DFT results

## monoclinic TiSnSe4 [P2/m, No. 10], two-dimensional structure, 2L
r2SCAN results
vacuum work function: 5.86 eV

## Al3PAs2 [I-4m2], Ga substituting for Al (next to 4 As), 1 in 15
HSE06@PBE results
calculated largest E_g near the Fermi energy: 2.096 eV
calculated HOMO-LUMO energy gap ΔE_HL: 2.096 eV

## L11 NiCu [R-3m], neutral Ni vacancy, 32-atom cell, Cu-rich
PET-OMat-S (machine-learned potential) results
defect formation energy: 1.56 eV

## monoclinic HfSn2Se6 [C2/m, No. 12], two-dimensional structure, 1 monolayer
HSE06@PBE results
calculated E_gap: 1.00 eV

## orthorhombic ZrPtSi2 [Pmn21, No. 31]
PBEsol results
average DOS within approximately ±0.4 eV of the Fermi level: 0.334 states/eV per atom

## trigonal ZrTaCN [P3m1, No. 156], neutral C antisite on the N site, 36-atom host supercell, chemical potentials taken from the elemental phases
PET-MAD-S 1.6 (machine-learned potential) results
defect formation energy: 1.88 eV

## rhombohedral PbB2GeO6 [R-3, No. 148], Zn on the B site, substituted fraction x = 1/8
AM05 results
remark: doubtful: it includes the strain energy of another functional's geometry
substitution energy E_sub: 4.89 eV

## L12 AuPd3, (111) surface plane, 6.8 Å thick
PBEsol results
average DOS within approximately ±0.2 eV of the Fermi level: 1.617 states/eV per atom

## Ni2Cu3Al5 [Cm], (010) surface, 8.0 Å film
r2SCAN results
remark: doubtful
average DOS within approximately ±0.2 eV of the Fermi level: 0.422 states/eV per atom

## argutite (germanium(IV) oxide), (001) surface plane, 5.8 Å thick
LDA results
valence band maximum below the vacuum level: 8.43 eV

## orthorhombic Ga2Al3P3As2 [Imm2, No. 44], (100) surface plane, 7.9 Å thick
PBE0@PBE results
calculated E_gap: 2.63 eV

## monoclinic HfZrH4 [C2/m, No. 12], (010) surface plane, 7.0 Å thick
r²SCAN+rVV10 results
remark: doubtful: it includes the strain energy of another functional's geometry
surface formation energy: 2.12 J m-2